Crystal & Symmetry & Theory & Result & measured \\
\hline
Ta2O5 & Cmmm & PBEsol & average κ_L at room temperature 12.70 W/mK; mean κ_lat of the monoisotopic crystal at room temperature 12.71 W/mK & Ta2O5 (phase not stated): thermal conductivity = 0.2 W/(m K) (thin film coating, photothermal displacement) \\
IrAuSn4 & P4/mmm & PBEsol & softest optical mode frequency at q = 0 (negative if unstable) 62.33 1/cm; phonon-limited in-plane resistivity ρ_ab at room temperature 21.53 micro-ohm cm; ρ_ph(300 K) along c 17.12 micro-ohm cm; EPC constant λ 0.429; mean free path of electrons at room temperature 8.706 nm & - \\
ordered Ba0.5Sr0.5CuZn & P-3m1 & HSE06 & Voigt–Reuss–Hill shear modulus 4.87 GPa; E_VRH 13.93 GPa; C11 44.78 GPa; C12 40.82 GPa; C13 23.78 GPa; C33 39.83 GPa & - \\
Ba1 F6 Ge1 & R-3 & HSE06 & average electron effective mass 0.60 m0 & - \\